Q: What does HISS give for a Si dangling bond back-bonded to three Si atoms near the HfSiO4/Si(001) interface (0.5 Å into the Si from interface 2, the lower (001) face of Si against HfSiO4, total charge 0, reaction: Si• + HCl → Si-Cl + H) (remark: one path at one site in one model; the released atom ends up bonded, not free; not checked against measurements)?
A: The EIS relative to neutral DB + HCl(g) is 0.38 eV and the relative energy of the final state (zero: separated neutral dangling bond and HCl gas molecule) is -1.11 eV.

Q: What does r2SCAN+rVV10 give for a Sn atom (bonded to Ir of the surface) of intact adsorbed SnCl4 on bare Ir(111) (coverage 0.98 per nm²) (remark: partly dissociated, with a bond stretched by over 18%; at best metastable, as a reacted form is lower)?
A: The Sn(adsorbate)-Ir(surface) bond distance is 2.64 Å and the z coordinate relative to the highest non-hydrogen atom of the slab without adsorbate is 2.6 Å.

Q: What does optB88-vdW//rev-vdW-DF2 give for the reaction H2* + I* → HI* + H* on Mo(110) precovered with 6.2 I per nm² (1.12 nm² cell) (remark: not checked against measurements)?
A: The ΔrE for separately adsorbed species is 1.13 eV.

Task: estimate the ωB97M-V/C-PCM//B3LYP-D4 result for the reaction of Si(OH)3(Ge(GeH3)3) with H2O in water to yield Si(OH)4 and GeH(GeH3)3 (1 M undissociated species in pure water, implicit solvent only) (remark: checked against only a few measurements).
Answer: free-energy change ΔG from reactants to products at 25 °C -108.0 kJ/mol

Task: estimate the result of a mean-field microkinetic model on r2SCAN+rVV10//rev-vdW-DF2 (worse than guessing on published processes) for thermally activated ALD of MoSi2 on the silicon-terminated (10-11) plane of its hexagonal form, dosing MoCl5 and then SiH3N(CH3)2 (doses: 10 Pa for 2 s then 100 Pa for 10 s, with 5 s purges) (remark: this model missed its lab check; some by-products' volatility is assumed; saturation is unsure, as dense layers rebuild the surface; no growth of MoSi2, with solid MoCl2 favoured; that may be false, as this functional puts deposition too far uphill).
Answer: net per-cycle Mo growth at 100 °C 0.00 atoms/nm² and net per-cycle Si growth at 100 °C 0.00 atoms/nm²

Task: estimate the harmonic transition-state theory on rev-vdW-DF2 result for the elementary step CH3OH* → CH3O* + H* on Ru(10-15) precovered with 1.8 cyclopentadienyl groups per nm² (1.69 nm² surface supercell) (remark: this method missed its lab check on clean surfaces' barriers).
Answer: log10 k_fwd (s⁻¹) at 200 °C 8.7, log10 k_fwd (s⁻¹) at 300 °C 9.4, log10 k_fwd (s⁻¹) at 400 °C 9.9 and log10 of the backward rate constant in site⁻¹ s⁻¹ at 300 °C and unit coverages 0.8

Q: What does HSE06 on r2SCAN geometries give for an O atom (bonded to 1 Ga and 2 Zn; 3.05 Å from the defect) at interstitial H (charge -1; as a hydroxyl; nearest metals Ga at 2.3 Å, Zn at 2.4 Å, Zn at 2.5 Å, Zn at 2.6 Å and In at 2.6 Å) in a-InGaZnO4 (cooling rate 3 K/ps) (remark: such values missed their lab check; a learned potential made the glass; it may ionize in a larger cell; metals trap two of the electrons, and in HSE06 such forms are almost never as stable as charge +1)?
A: The ¹⁷O NMR quadrupolar coupling parameter C_Q is 4.37 MHz.

Task: estimate the r2SCAN result for a Ga atom (bonded to 5 O; to 4 O without the defect; 3.55 Å from the defect) at an O vacancy holding two H (charge 0; as two H on metals; the missing O was bonded to 1 In and 2 Ga; nearest metals Ga at 2.0 Å, In at 2.0 Å, Ga at 2.4 Å, Ga at 3.0 Å and Ga at 3.2 Å) in indium gallium oxide (amorphous, 1 In per 5 Ga) (remark: not checked against measurements; a learned potential made the glass; with the core hole its sign may differ).
Answer: initial-state gallium 1s core-electron binding energy minus its mean value in the film without defects -0.34 eV and initial-state Ga 1s core-level binding energy shift relative to the same atom in the defect-free structure -0.59 eV